First-principles data

[DFT-PBE] intermetallic NbWMo6 (Pmmm), uniaxially strained by +1.2% along [100]: lattice parameter a = 3.216 Å, b lattice parameter = 6.344 Å, c lattice constant = 6.345 Å, crystal density = 10.93 g/cm^3, mean distance to the closest neighbouring atom = 2.752 Å, d_min(W–first shell) = 2.762 Å
[PET-OMAD-S (machine-learned potential)] spinel Sc2ZnO4, (001) biaxial strain, ε = -1%: strain energy Es = 1.744 meV atom⁻¹, mean in-plane stress σ∥ (positive = tensile) = -2.385 GPa
[PET-OMat-S (machine-learned potential)] CoSn2 (cobalt distannide) (I4/mcm), (001) in-plane biaxial strain of +3%, no out-of-plane cell relaxation (remark: without LO-TO splitting): top zone-centre optical mode = 193 cm-1
[DFT-PBEsol] Cr4GaAlC2 (chromium gallium aluminum carbide) (P-6m2): theoretical energy gap = 0.00 eV
[DFT-PBEsol] intermetallic Co5PdNi4 (P3m1), (0001) in-plane biaxial strain of -2.25%, no out-of-plane cell relaxation: near-Fermi-level density of states (DOS, window half-width ≈ 0.2 eV) = 0.991 states/eV per atom, spin polarisation of the electronic states near the Fermi level = -67.37 %, highest spin magnetic moment among all atomic sites = 1.700 μ_B, strain energy Es = 20.44 meV atom⁻¹, mean in-plane stress σ∥ (positive = tensile) = -13.94 GPa
[rev-vdW-DF2] ordered SnTe0.5S0.5 (P4/mmm), constrained to the Pb2TeS lattice: arithmetic mean of the Voigt and Reuss shear moduli = 23.66 GPa, Young's modulus (Voigt–Reuss–Hill average) = 56.97 GPa, single-crystal elastic constant C11 = 63.17 GPa, single-crystal elastic constant C12 = 28.95 GPa, single-crystal elastic constant C13 = 5.16 GPa, single-crystal elastic constant C33 = 83.64 GPa
[DFT (r2SCAN)] ThSi (thorium monosilicide) (P6_3/mmc), uniaxially strained by -1.5% along [0001]: near-Fermi-level density of states (DOS, window half-width ≈ 0.2 eV) = 0.248 states/eV per atom, mean magnitude of the group velocity on the Fermi surface = 3.249 10⁵ m/s, strain energy Es = 4.650 meV atom⁻¹, uniaxial stress (+ tensile, − compressive) = -2.808 GPa
[MACE-MPA-0 (machine-learned potential)] SrGeCO (P3m1): single-crystal elastic constant C11 = 127.5 GPa, single-crystal elastic constant C12 = 56.54 GPa, single-crystal elastic constant C13 = 48.62 GPa, single-crystal elastic constant C33 = 73.01 GPa, single-crystal elastic constant C44 = -21.06 GPa
[DFT-PBE] AgIn2Ge2 (silver indium germanide) (I4_1/amd): lattice parameter a = 4.908 Å, c lattice constant = 19.83 Å, crystal density = 6.713 g/cm^3, mean distance to the closest neighbouring atom = 2.826 Å
[DFT-PBE] YAl4N5 (yttrium aluminum nitride) (R-3m) (remark: doubtful: it includes the strain energy of another functional's geometry): heat of formation = -1.15 eV/atom
[PET-OMat-S (machine-learned potential)] HfWTi2O8 (hafnium tungsten titanium oxide) (Cmmm) (remark: without LO-TO splitting): top zone-centre optical mode = 733 cm-1
[HSE06@PBE] Al2Ga2PAs3 (P-4m2): theoretical lowest direct band-gap energy E_dir = 1.934 eV
[rev-vdW-DF2] Ge3Cl8 (P21/c), -1.6% uniaxial strain along [010]: lattice parameter a = 6.919 Å, b lattice parameter = 6.180 Å, c lattice constant = 13.29 Å, crystal density = 3.142 g/cm^3, mean distance to the closest neighbouring atom = 2.368 Å, d_min(Ge–first shell) = 2.266 Å
[DFT (r2SCAN)] Zr2TiPdSi4 (zirconium titanium palladium silicide) (Pm), (010) biaxial strain, ε = +1.2%: volume per atom = 17.1 Å^3/atom
[DFT-PBE] LaTaO4 (lanthanum tantalate) (P-4m2): lowest optical-branch frequency at the BZ center (negative for an imaginary mode) = -217.1 cm-1
[DFT-PBE] Er7DyFeTl3 (P63mc): lattice parameter a = 10.24 Å, c lattice constant = 7.080 Å
[DFT-PBEsol] SrSnMoO6 (strontium tin molybdenum oxide) (P312), constrained to the CaSnMoO6 lattice: mean distance to the closest neighbouring atom = 1.987 Å, mean Sr-site bond distance (CN = 6) = 2.450 Å
[DFT-PBE] RbCuCrN2 (rubidium copper chromium nitride) (P-4m2) (remark: doubtful: it includes the strain energy of another functional's geometry): heat of formation = 0.03 eV/atom
[SevenNet-l3i5 (machine-learned potential)] In2GaAlO6 (R3), -1% uniaxial strain along [0001]: volume per atom = 11.0 Å^3/atom
[DFT-PBE] FeB-type titanium monosilicide, at p = 4 GPa: volume per atom = 14.5 Å^3/atom
[DFT-PBE] BaO2 (barium peroxide) (I4/mmm), constrained to the SrO2 lattice: bulk modulus = 138 GPa [lab value: unstrained BaO2 (I4/mmm): bulk modulus = 105 GPa]
[GFN1-xTB (tight binding)] GaB3N2P2 (Imm2): electron effective mass = 1.22 mₑ
[DFT-PBEsol] PdIrGeSi (Pmn2_1): crystal density = 11.11 g/cm^3, mean distance to the closest neighbouring atom = 2.433 Å, lattice parameter a = 3.555 Å, b lattice parameter = 5.491 Å, c lattice constant = 6.114 Å, mean Pd-site bond distance (CN = 10) = 2.672 Å
[PBE+U] Rb2Ca2FeO4 (C2/m): lattice parameter a = 11.91 Å, b lattice parameter = 5.972 Å, c lattice constant = 9.599 Å, conventional-cell β = 100.9 deg